Computed values

| compound | symmetry | system | functional | remark | result |
|---|---|---|---|---|---|
| orthorhombic In4GeS3 | No. 59 | - | GGA-PBEsol | - | volume per atom 25.5 Å³ per atom |
| perite PbBiO2Cl | - | (110) surface plane, 10.2 Å film | LAK | doubtful: it includes the strain energy of another functional's geometry | specific surface energy 0.53 J/m^2 |
| tetragonal Hf9TiIn2 | No. 123 | neutral native In interstitial, 24-atom cell | HSE06 hybrid DFT | - | density of states N(E) averaged over approximately EF ± 0.4 eV 0.674 states/eV per atom |
| tetragonal Cs2MgSnTe4 | No. 121 | - | PET-MAD-S 1.6+D3(BJ) (machine-learned potential) | - | formation energy per atom -0.97 eV/atom |
| cubic Sn6SiO8 | No. 216 | Ge incorporated on the Sn sublattice, 4.17% Ge | HSE06 hybrid DFT | - | average distance from the dopant site to its 2 nearest neighbors 1.863 Å |
| CaMnRuP2 | F222 | - | r2SCAN meta-GGA | - | calculated band gap Eg 0.00 eV |
| rhombohedral RbScTe2 | No. 166 | - | GGA-PBEsol | without LO-TO splitting | top zone-centre optical mode 234 cm⁻¹ |
| tetragonal Sc4CoNi3 | No. 123 | - | HSE06 hybrid DFT | - | magnetic moment per atom 0.19 μB/atom |